DFT results

Crystal & Space group & System & Theory & Result \\
\hline
Cd$_2$SnSiN$_4$ & Pc & under +3% shear between [010] and [001] & MACE-MPA-0 (machine-learned potential) & ΔE vs. the undeformed cell 2.404 meV per atom; shear stress 1.818 GPa \\
zinc-blende ZnS & - & +1% biaxial strain parallel to (111) & Stillinger-Weber (force field) & ΔE vs. the undeformed cell 1.162 meV per atom; mean biaxial stress (tension positive) 0.923 GPa \\
BaSrHfZrO6 & F-43m & -1% biaxial strain in the (001) plane & DFT-PBE & ΔE vs. the undeformed cell 3.574 meV per atom; mean biaxial stress (tension positive) -3.739 GPa \\
Ti$_2$Ni$_2$GeSi & P2$_1$/m & +1% biaxial strain parallel to (010) & PET-OMat-S (machine-learned potential) & ΔE vs. the undeformed cell 1.779 meV per atom; mean biaxial stress (tension positive) 2.109 GPa \\